Simulation summary

| Crystal | Symmetry | System | Method | Result | expt. |
|---|---|---|---|---|---|
| tetragonal Fe₅Co₂Ni | P4/mmm | - | r2SCAN meta-GGA | density 8.25 g/cm³; energy above competing phases 20 meV/atom; cohesive energy 4.81 eV/atom; states at Fermi level 0.56 per eV per atom | - |
| tetragonal ordered BeIn₀.₅Ga₁.₅SnAs₄ | P4̄ | donors: 5, acceptors: 5, bias: 0.3 | HSE06 with spin-orbit coupling | calculated excess of its least direct gap over that gap 0.00 eV; density-of-states mass of the n side's electrons 0.32 mₑ | - |
| Sr3YO4 | I4/mmm | (105) surface | r2SCAN meta-GGA | surface energy 0.56 J/m2 | - |
| monoclinic NaGeTe₂ | P2/m | - | r2SCAN meta-GGA | density 4.41 g/cm³; energy above competing phases 15 meV/atom; cohesive energy 2.89 eV/atom; states at Fermi level 0.03 per eV per atom | - |
| tetragonal LaZnPO | P4/nmm | - | HSE06 hybrid DFT | calculated band gap 1.41 eV | band gap = 1.5 eV (approximate) |
| trigonal Li₆Al₂Si | P3̄m1 | - | r2SCAN meta-GGA | volume 15.7 Å³/atom | - |
| TeSe2 | P-3m1 | - | HSE06 hybrid DFT | calculated least direct gap 0.33 eV | - |
| D019 Ni₃Sn(101̄0) surface | - | no spin | r2SCAN meta-GGA | work function 4.50 eV | - |
| Rb2Pd | Fm-3m | - | r2SCAN meta-GGA | bulk modulus 11 GPa | - |
| MnZnAl3Sb3Te2 | R3m | - | r²SCAN+rVV10 | largest atomic moment 4.30 μB; magnetisation 0.00 T; lead of parallel spins over the best other order -60 meV per magnetic atom | - |
| rhombohedral SrErS₂ | R3̄m | - | r2SCAN meta-GGA | phonon-limited resistivity at 300 K 20.5 μΩ cm | - |
| trigonal TeSe | P3₂21 | - | r²SCAN+D4 | net moment 0.00 μB/atom | - |